Calculated properties

r2SCAN+U run on Ga2VMoO6 (space group #15) finished: √⟨u²⟩ per Cartesian component for Ga at 0 K = 0.037 Å, √⟨u²⟩ per Cartesian component for V at 0 K = 0.038 Å, √⟨u²⟩ per Cartesian component for Mo at 0 K = 0.033 Å, √⟨u²⟩ per Cartesian component for O at 0 K = 0.055 Å
r2SCAN+rVV10 run on Ag2SnCl6 (space group #148) finished: √⟨u²⟩ per Cartesian component for Ag at 0 K = 0.060 Å, √⟨u²⟩ per Cartesian component for Sn at 0 K = 0.041 Å, √⟨u²⟩ per Cartesian component for Cl at 0 K = 0.061 Å
r²SCAN run on LiZrSe2 (space group #164) finished: √⟨u²⟩ per Cartesian component for Li at 0 K = 0.103 Å, √⟨u²⟩ per Cartesian component for Zr at 0 K = 0.045 Å, √⟨u²⟩ per Cartesian component for Se at 0 K = 0.042 Å
r²SCAN run on Ba2Y(CO3)2F3 (space group Pbcn) finished: √⟨u²⟩ per Cartesian component for Ba at 0 K = 0.037 Å, √⟨u²⟩ per Cartesian component for Y at 0 K = 0.036 Å, √⟨u²⟩ per Cartesian component for C at 0 K = 0.052 Å, √⟨u²⟩ per Cartesian component for O at 0 K = 0.063 Å, √⟨u²⟩ per Cartesian component for F at 0 K = 0.064 Å
r²SCAN run on Sc4Ru7Ge6 (space group #229) finished: √⟨u²⟩ per Cartesian component for Sc at 0 K = 0.049 Å, √⟨u²⟩ per Cartesian component for Ru at 0 K = 0.034 Å, √⟨u²⟩ per Cartesian component for Ge at 0 K = 0.038 Å
r²SCAN run on SrCaN2 (space group #12) finished: √⟨u²⟩ per Cartesian component for Sr at 0 K = 0.041 Å, √⟨u²⟩ per Cartesian component for Ca at 0 K = 0.048 Å, √⟨u²⟩ per Cartesian component for N at 0 K = 0.065 Å
r²SCAN run on Al2(SeO3)3 (space group #176) finished: √⟨u²⟩ per Cartesian component for Al at 0 K = 0.047 Å, √⟨u²⟩ per Cartesian component for Se at 0 K = 0.037 Å, √⟨u²⟩ per Cartesian component for O at 0 K = 0.059 Å
r²SCAN run on CsY(SeO3)2 (space group Pa-3) finished: √⟨u²⟩ per Cartesian component for Cs at 0 K = 0.048 Å, √⟨u²⟩ per Cartesian component for Y at 0 K = 0.038 Å, √⟨u²⟩ per Cartesian component for Se at 0 K = 0.040 Å, √⟨u²⟩ per Cartesian component for O at 0 K = 0.069 Å
r²SCAN run on Sr2CrPaS6 (space group #14) finished: √⟨u²⟩ per Cartesian component for Sr at 0 K = 0.047 Å, √⟨u²⟩ per Cartesian component for Cr at 0 K = 0.042 Å, √⟨u²⟩ per Cartesian component for Pa at 0 K = 0.028 Å, √⟨u²⟩ per Cartesian component for S at 0 K = 0.054 Å
r2SCAN+rVV10 run on Ca2N (space group #166) finished: √⟨u²⟩ per Cartesian component for Ca at 0 K = 0.050 Å, √⟨u²⟩ per Cartesian component for N at 0 K = 0.063 Å
r2SCAN+rVV10 run on KGdTe2 (space group #166) finished: √⟨u²⟩ per Cartesian component for K at 0 K = 0.064 Å, √⟨u²⟩ per Cartesian component for Gd at 0 K = 0.038 Å, √⟨u²⟩ per Cartesian component for Te at 0 K = 0.040 Å
r²SCAN run on Ir2S3 (space group #60) finished: √⟨u²⟩ per Cartesian component for Ir at 0 K = 0.025 Å, √⟨u²⟩ per Cartesian component for S at 0 K = 0.040 Å
r²SCAN run on BaGaSnH (space group #156) finished: √⟨u²⟩ per Cartesian component for Ba at 0 K = 0.041 Å, √⟨u²⟩ per Cartesian component for Ga at 0 K = 0.045 Å, √⟨u²⟩ per Cartesian component for Sn at 0 K = 0.040 Å, √⟨u²⟩ per Cartesian component for H at 0 K = 0.141 Å
r²SCAN run on Ca3C3Se (space group P-6m2) finished: √⟨u²⟩ per Cartesian component for Ca at 0 K = 0.054 Å, √⟨u²⟩ per Cartesian component for C at 0 K = 0.067 Å, √⟨u²⟩ per Cartesian component for Se at 0 K = 0.043 Å
r²SCAN run on BaBiO2Cl (space group #63) finished: √⟨u²⟩ per Cartesian component for Ba at 0 K = 0.038 Å, √⟨u²⟩ per Cartesian component for Bi at 0 K = 0.033 Å, √⟨u²⟩ per Cartesian component for O at 0 K = 0.059 Å, √⟨u²⟩ per Cartesian component for Cl at 0 K = 0.067 Å
r²SCAN run on Ca4As2S (space group #122) finished: √⟨u²⟩ per Cartesian component for Ca at 0 K = 0.054 Å, √⟨u²⟩ per Cartesian component for As at 0 K = 0.043 Å, √⟨u²⟩ per Cartesian component for S at 0 K = 0.060 Å
r²SCAN run on CaZn2(O2)(PO4)2 (space group #15) finished: √⟨u²⟩ per Cartesian component for Ca at 0 K = 0.051 Å, √⟨u²⟩ per Cartesian component for Zn at 0 K = 0.046 Å, √⟨u²⟩ per Cartesian component for P at 0 K = 0.043 Å, √⟨u²⟩ per Cartesian component for O at 0 K = 0.073 Å
r²SCAN run on Th6Mg23 (space group #225) finished: √⟨u²⟩ per Cartesian component for Th at 0 K = 0.037 Å, √⟨u²⟩ per Cartesian component for Mg at 0 K = 0.063 Å
r²SCAN run on γ-BaP2O6 finished: √⟨u²⟩ per Cartesian component for Ba at 0 K = 0.039 Å, √⟨u²⟩ per Cartesian component for P at 0 K = 0.043 Å, √⟨u²⟩ per Cartesian component for O at 0 K = 0.062 Å
r²SCAN run on NiScON (space group #123) finished: √⟨u²⟩ per Cartesian component for Ni at 0 K = 0.041 Å, √⟨u²⟩ per Cartesian component for Sc at 0 K = 0.039 Å, √⟨u²⟩ per Cartesian component for O at 0 K = 0.057 Å, √⟨u²⟩ per Cartesian component for N at 0 K = 0.051 Å
r²SCAN run on K2ThF6 (space group P-62m) finished: √⟨u²⟩ per Cartesian component for K at 0 K = 0.060 Å, √⟨u²⟩ per Cartesian component for Th at 0 K = 0.030 Å, √⟨u²⟩ per Cartesian component for F at 0 K = 0.066 Å
r²SCAN run on BeAs2 (space group #15) finished: √⟨u²⟩ per Cartesian component for Be at 0 K = 0.066 Å, √⟨u²⟩ per Cartesian component for As at 0 K = 0.039 Å
r²SCAN run on Ca3ZnON2 (space group #123) finished: √⟨u²⟩ per Cartesian component for Ca at 0 K = 0.046 Å, √⟨u²⟩ per Cartesian component for Zn at 0 K = 0.043 Å, √⟨u²⟩ per Cartesian component for O at 0 K = 0.061 Å, √⟨u²⟩ per Cartesian component for N at 0 K = 0.058 Å
r²SCAN run on BiInO3 (space group Pna21) finished: √⟨u²⟩ per Cartesian component for Bi at 0 K = 0.032 Å, √⟨u²⟩ per Cartesian component for In at 0 K = 0.033 Å, √⟨u²⟩ per Cartesian component for O at 0 K = 0.059 Å
r2SCAN+U run on Mn2ZrSnO6 (space group #146) finished: √⟨u²⟩ per Cartesian component for Mn at 0 K = 0.044 Å, √⟨u²⟩ per Cartesian component for Zr at 0 K = 0.033 Å, √⟨u²⟩ per Cartesian component for Sn at 0 K = 0.030 Å, √⟨u²⟩ per Cartesian component for O at 0 K = 0.056 Å
r2SCAN+rVV10 run on Bi2MnTe4 (space group R-3m) finished: √⟨u²⟩ per Cartesian component for Bi at 0 K = 0.038 Å, √⟨u²⟩ per Cartesian component for Mn at 0 K = 0.054 Å, √⟨u²⟩ per Cartesian component for Te at 0 K = 0.041 Å
r²SCAN run on La3MnGaS7 (space group P63) finished: √⟨u²⟩ per Cartesian component for La at 0 K = 0.038 Å, √⟨u²⟩ per Cartesian component for Mn at 0 K = 0.050 Å, √⟨u²⟩ per Cartesian component for Ga at 0 K = 0.043 Å, √⟨u²⟩ per Cartesian component for S at 0 K = 0.053 Å
r²SCAN run on orthorhombic NaTaO3 (space group Pnma) finished: √⟨u²⟩ per Cartesian component for Na at 0 K = 0.067 Å, √⟨u²⟩ per Cartesian component for Ta at 0 K = 0.028 Å, √⟨u²⟩ per Cartesian component for O at 0 K = 0.058 Å
r²SCAN run on Sr3Ge2B6O16 (space group #2) finished: √⟨u²⟩ per Cartesian component for Sr at 0 K = 0.041 Å, √⟨u²⟩ per Cartesian component for Ge at 0 K = 0.035 Å, √⟨u²⟩ per Cartesian component for B at 0 K = 0.051 Å, √⟨u²⟩ per Cartesian component for O at 0 K = 0.056 Å
r²SCAN run on Ba3AgSbO6 (space group R-3c) finished: √⟨u²⟩ per Cartesian component for Ag at 0 K = 0.050 Å, √⟨u²⟩ per Cartesian component for Ba at 0 K = 0.036 Å, √⟨u²⟩ per Cartesian component for Sb at 0 K = 0.030 Å, √⟨u²⟩ per Cartesian component for O at 0 K = 0.061 Å
r2SCAN+rVV10 run on Mn2TiTe6 (space group #12) finished: √⟨u²⟩ per Cartesian component for Mn at 0 K = 0.047 Å, √⟨u²⟩ per Cartesian component for Ti at 0 K = 0.056 Å, √⟨u²⟩ per Cartesian component for Te at 0 K = 0.042 Å
r²SCAN run on Li2BaCaP2 (space group P-3m1) finished: √⟨u²⟩ per Cartesian component for Li at 0 K = 0.095 Å, √⟨u²⟩ per Cartesian component for Ba at 0 K = 0.042 Å, √⟨u²⟩ per Cartesian component for Ca at 0 K = 0.056 Å, √⟨u²⟩ per Cartesian component for P at 0 K = 0.055 Å